Computed values

Compound & Case & Method & Remark & Back-bond scission count per cell \\
\hline
initially bare Nb(110), after adsorbing 1.1 H per nm² & 0.92 nm² cell & r2SCAN+rVV10 & - & 0 \\
Au(111) slab, initially bare, with O surface coverage of 27.5 atoms per square nanometre & 0.87 nm² surface cell & r2SCAN+rVV10 & a rebuilt layer, which a real surface needn't reach & 50 \\